crystal; symmetry; theory; modulus of rigidity (G) [GPa]; Young's modulus (Y) [GPa]; lateral contraction ratio ν; theoretical density [g/cc]; bulk modulus under hydrostatic loading [GPa]; universal elastic anisotropy index
AlPt8; #139; r²SCAN; 76.9; 210; 0.37; 19.5; 262; 0.50
Ba8Mg2Au; C2/m; r²SCAN; 6.9; 17.6; 0.27; 4.19; 12.7; 0.45
CaAl2Si2-type Cd2BaAs2; -; r2SCAN+rVV10; 30.4; 76.5; 0.26; 6.25; 52.8; 0.22
Ru2NiBa3O9; #194; r2SCAN+U; 59.6; 154; 0.29; 6.68; 122; 0.18
La4BaSi3O13; #173; r²SCAN; 53.7; 140; 0.31; 5.38; 121; 0.02
C10H14LiN5O3; #2; r2SCAN+rVV10; 3.0; 7.9; 0.31; 1.33; 5.5; 6.3
Sn4Y3Sr2; #14; r²SCAN; 34.9; 85.6; 0.23; 5.47; 52.0; 0.18
Ag2Pt5Mg; #139; r²SCAN; 58.3; 158; 0.36; 16.1; 185; 0.81